First-principles data

Within r²SCAN+U, CoF3 (cobalt trifluoride) (I41/a, No. 88) is found to have a maximal altermagnetic spin-splitting energy of 0.27 eV, an average altermagnetic (AM) splitting of opposite-spin bands of 0.057 eV and an energy of the lowest non-altermagnetic order relative to the lowest altermagnetic order of 7.5 meV per magnetic atom. MnThO3 (Pnma, No. 62) was studied in r²SCAN+U, where its maximal altermagnetic spin-splitting energy equals 0.05 eV, its average altermagnetic (AM) splitting of opposite-spin bands equals 0.008 eV and its energy of the lowest non-altermagnetic order relative to the lowest altermagnetic order equals 7.0 meV per magnetic atom. Within r²SCAN+U+rVV10, CrVI2Br2 (C2/c, No. 15) is found to have a maximal altermagnetic spin-splitting energy of 0.32 eV, an average altermagnetic (AM) splitting of opposite-spin bands of 0.042 eV and an energy of the lowest non-altermagnetic order relative to the lowest altermagnetic order of 1.3 meV per magnetic atom. Within r2SCAN meta-GGA, NaCuFe2Se3S (Cm, No. 8) is found to have a maximal altermagnetic spin-splitting energy of 0.35 eV, an average altermagnetic (AM) splitting of opposite-spin bands of 0.070 eV and an energy of the lowest non-altermagnetic order relative to the lowest altermagnetic order of -0.2 meV per magnetic atom. orthorhombic silver(II) fluoride was studied in r²SCAN+rVV10, where its maximal altermagnetic spin-splitting energy equals 0.15 eV, its average altermagnetic (AM) splitting of opposite-spin bands equals 0.037 eV and its energy of the lowest non-altermagnetic order relative to the lowest altermagnetic order equals 1.8 meV per magnetic atom. Within r2SCAN meta-GGA, LiMnO2 (C2/c) is found to have a maximal altermagnetic spin-splitting energy of 0.28 eV, an average altermagnetic (AM) splitting of opposite-spin bands of 0.113 eV and an energy of the lowest non-altermagnetic order relative to the lowest altermagnetic order of 0.2 meV per magnetic atom. KCu2ClF5 (Cc, No. 9) was studied in r2SCAN meta-GGA, where its maximal altermagnetic spin-splitting energy equals 0.26 eV, its average altermagnetic (AM) splitting of opposite-spin bands equals 0.089 eV and its energy of the lowest non-altermagnetic order relative to the lowest altermagnetic order equals 0.6 meV per magnetic atom. post-perovskite sodium nickel fluoride was studied in r²SCAN+U, where its maximal altermagnetic spin-splitting energy equals 0.06 eV, its average altermagnetic (AM) splitting of opposite-spin bands equals 0.006 eV and its energy of the lowest non-altermagnetic order relative to the lowest altermagnetic order equals 0.0 meV per magnetic atom. Within r2SCAN meta-GGA, SrFeO2F (Imma, No. 74) is found to have a maximal altermagnetic spin-splitting energy of 0.05 eV, an average altermagnetic (AM) splitting of opposite-spin bands of 0.015 eV and an energy of the lowest non-altermagnetic order relative to the lowest altermagnetic order of 38.9 meV per magnetic atom. Within r²SCAN+U, FeGaO2F2 (I41md) is found to have a maximal altermagnetic spin-splitting energy of 0.40 eV, an average altermagnetic (AM) splitting of opposite-spin bands of 0.093 eV and an energy of the lowest non-altermagnetic order relative to the lowest altermagnetic order of 81.1 meV per magnetic atom. Within r²SCAN+U, CoMoO(PO4) (C2/c, No. 15) is found to have a maximal altermagnetic spin-splitting energy of 0.57 eV, an average altermagnetic (AM) splitting of opposite-spin bands of 0.141 eV and an energy of the lowest non-altermagnetic order relative to the lowest altermagnetic order of 12.7 meV per magnetic atom. Within r²SCAN+U, MgNiGeO4 (Imma, No. 74) is found to have a maximal altermagnetic spin-splitting energy of 0.52 eV, an average altermagnetic (AM) splitting of opposite-spin bands of 0.066 eV and an energy of the lowest non-altermagnetic order relative to the lowest altermagnetic order of 21.8 meV per magnetic atom. Within r2SCAN meta-GGA, NaMn4HO4 (I-4, No. 82) is found to have a maximal altermagnetic spin-splitting energy of 0.41 eV, an average altermagnetic (AM) splitting of opposite-spin bands of 0.117 eV and an energy of the lowest non-altermagnetic order relative to the lowest altermagnetic order of 6.4 meV per magnetic atom. Within r2SCAN meta-GGA, orthorhombic yttrium chromite is found to have a maximal altermagnetic spin-splitting energy of 0.10 eV, an average altermagnetic (AM) splitting of opposite-spin bands of 0.016 eV and an energy of the lowest non-altermagnetic order relative to the lowest altermagnetic order of 4.4 meV per magnetic atom. Within r²SCAN+U, MnFeAsO6 (P-421m, No. 113) is found to have a maximal altermagnetic spin-splitting energy of 0.52 eV, an average altermagnetic (AM) splitting of opposite-spin bands of 0.110 eV and an energy of the lowest non-altermagnetic order relative to the lowest altermagnetic order of 5.5 meV per magnetic atom. Within r²SCAN+U, FeCl2F (Fddd) is found to have a maximal altermagnetic spin-splitting energy of 0.19 eV, an average altermagnetic (AM) splitting of opposite-spin bands of 0.028 eV and an energy of the lowest non-altermagnetic order relative to the lowest altermagnetic order of 4.1 meV per magnetic atom. Within r2SCAN meta-GGA, Cu2Mn2GeS5 (C2, No. 5) is found to have a maximal altermagnetic spin-splitting energy of 0.16 eV, an average altermagnetic (AM) splitting of opposite-spin bands of 0.034 eV and an energy of the lowest non-altermagnetic order relative to the lowest altermagnetic order of 4.6 meV per magnetic atom. Within r2SCAN meta-GGA, TcF4 (technetium tetrafluoride) (I-42m, No. 121) is found to have a maximal altermagnetic spin-splitting energy of 0.06 eV, an average altermagnetic (AM) splitting of opposite-spin bands of 0.016 eV and an energy of the lowest non-altermagnetic order relative to the lowest altermagnetic order of 0.0 meV per magnetic atom. FeOF (Pmn21) was studied in r²SCAN+U, where its maximal altermagnetic spin-splitting energy equals 0.61 eV, its average altermagnetic (AM) splitting of opposite-spin bands equals 0.067 eV and its energy of the lowest non-altermagnetic order relative to the lowest altermagnetic order equals 18.1 meV per magnetic atom. RbMn2NTe (I4mm, No. 107) was studied in r2SCAN meta-GGA, where its maximal altermagnetic spin-splitting energy equals 0.91 eV, its average altermagnetic (AM) splitting of opposite-spin bands equals 0.217 eV and its energy of the lowest non-altermagnetic order relative to the lowest altermagnetic order equals 2.2 meV per magnetic atom. Ca2NiH5 (Pmn21, No. 31) was studied in r2SCAN meta-GGA, where its maximal altermagnetic spin-splitting energy equals 0.14 eV, its average altermagnetic (AM) splitting of opposite-spin bands equals 0.040 eV and its energy of the lowest non-altermagnetic order relative to the lowest altermagnetic order equals 2.7 meV per magnetic atom. NaMoNF3 (Cc) was studied in r2SCAN meta-GGA, where its maximal altermagnetic spin-splitting energy equals 0.06 eV, its average altermagnetic (AM) splitting of opposite-spin bands equals 0.013 eV and its energy of the lowest non-altermagnetic order relative to the lowest altermagnetic order equals 0.1 meV per magnetic atom. FeO2H (iron oxyhydroxide) (Pnnm, No. 58) was studied in r2SCAN meta-GGA, where its maximal altermagnetic spin-splitting energy equals 0.47 eV, its average altermagnetic (AM) splitting of opposite-spin bands equals 0.109 eV and its energy of the lowest non-altermagnetic order relative to the lowest altermagnetic order equals 49.7 meV per magnetic atom. Mn3Se2S (Cmcm, No. 63) was studied in r²SCAN+rVV10, where its maximal altermagnetic spin-splitting energy equals 0.97 eV, its average altermagnetic (AM) splitting of opposite-spin bands equals 0.218 eV and its energy of the lowest non-altermagnetic order relative to the lowest altermagnetic order equals 32.6 meV per magnetic atom.